clean GaP(110), neutral B atom on Ga's site, 1.25 nm² cell by ωB97M-V//r2SCAN+rVV10 (remark: r2SCAN+rVV10 missed its lab check) → segregation energy from the sixth atomic layer to the top atomic layer (negative if favourable) -0.09 eV, segregation energy from the sixth atomic layer to the second atomic layer (negative if favourable) -0.13 eV, segregation energy from the sixth atomic layer to the third atomic layer (negative if favourable) -0.05 eV, segregation energy from the sixth atomic layer to the fourth atomic layer (negative if favourable) -0.03 eV
bare (110) face of GaAs with −3.0% strain parallel to the surface, neutral Sb atom on As's site, surface supercell of 1.27 nm² by HSE06-D3(BJ)//r2SCAN+rVV10 (remark: r2SCAN+rVV10 missed its lab check) → segregation energy from the sixth atomic layer to the top atomic layer (negative if favourable) -0.43 eV, segregation energy from the sixth atomic layer to the second atomic layer (negative if favourable) -0.08 eV, segregation energy from the sixth atomic layer to the third atomic layer (negative if favourable) -0.11 eV, segregation energy from the sixth atomic layer to the fourth atomic layer (negative if favourable) -0.01 eV
clean (110) surface of GaAs, neutral Cd atom on Ga's site, surface supercell of 1.35 nm² by rev-vdW-DF2//r2SCAN+rVV10 (remark: r2SCAN+rVV10 missed its lab check) → segregation energy from the sixth atomic layer to the top atomic layer (negative if favourable) -0.27 eV, segregation energy from the sixth atomic layer to the second atomic layer (negative if favourable) -0.24 eV, segregation energy from the sixth atomic layer to the third atomic layer (negative if favourable) -0.02 eV, segregation energy from the sixth atomic layer to the fourth atomic layer (negative if favourable) -0.01 eV
clean (110) surface of AlAs, neutral O atom on As's site, surface supercell of 1.36 nm² by r2SCAN+rVV10 (remark: this method missed its lab check; includes a rearrangement of the surface; the dopant has lost some of that site's bonds) → segregation energy from the sixth atomic layer to the top atomic layer (negative if favourable) -1.12 eV, segregation energy from the sixth atomic layer to the second atomic layer (negative if favourable) -0.67 eV, segregation energy from the sixth atomic layer to the third atomic layer (negative if favourable) 0.00 eV, segregation energy from the sixth atomic layer to the fourth atomic layer (negative if favourable) 0.01 eV
clean (101̄0) surface of InN, neutral S atom on N's site, surface supercell of 1.61 nm² by RPBE//r2SCAN+rVV10 (remark: r2SCAN+rVV10 missed its lab check; may include the trapping of the dopant's carrier) → segregation energy from the sixth atomic layer to the top atomic layer (negative if favourable) -1.52 eV, segregation energy from the sixth atomic layer to the second atomic layer (negative if favourable) 0.11 eV, segregation energy from the sixth atomic layer to the third atomic layer (negative if favourable) -0.49 eV, segregation energy from the sixth atomic layer to the fourth atomic layer (negative if favourable) 0.02 eV
clean (110) surface of InAs, neutral Se atom on As's site, surface supercell of 1.57 nm² by rev-vdW-DF2//r2SCAN+rVV10 (remark: r2SCAN+rVV10 missed its lab check; may include the trapping of the dopant's carrier) → segregation energy from the sixth atomic layer to the top atomic layer (negative if favourable) -0.37 eV, segregation energy from the sixth atomic layer to the second atomic layer (negative if favourable) -0.02 eV, segregation energy from the sixth atomic layer to the third atomic layer (negative if favourable) 0.09 eV, segregation energy from the sixth atomic layer to the fourth atomic layer (negative if favourable) 0.00 eV
hydrogen-terminated Ge(110) surface, neutral Pb atom on Ge's site, surface supercell of 1.36 nm² by rev-vdW-DF2//r2SCAN+rVV10 (remark: r2SCAN+rVV10 missed its lab check) → segregation energy from the sixth atomic layer to the top atomic layer (negative if favourable) 0.08 eV, segregation energy from the sixth atomic layer to the second atomic layer (negative if favourable) -0.09 eV, segregation energy from the sixth atomic layer to the third atomic layer (negative if favourable) -0.02 eV, segregation energy from the sixth atomic layer to the fourth atomic layer (negative if favourable) -0.01 eV
H-covered Ge(110), neutral Te atom on Ge's site, 1.36 nm² cell by RPBE//r2SCAN+rVV10 (remark: r2SCAN+rVV10 missed its lab check) → segregation energy from the sixth atomic layer to the top atomic layer (negative if favourable) -1.24 eV, segregation energy from the sixth atomic layer to the third atomic layer (negative if favourable) -0.08 eV, segregation energy from the sixth atomic layer to the fourth atomic layer (negative if favourable) -0.05 eV, segregation energy from the sixth atomic layer to the top atomic layer, with that site's H gone to the gas as ½ H2 (negative if favourable) -1.73 eV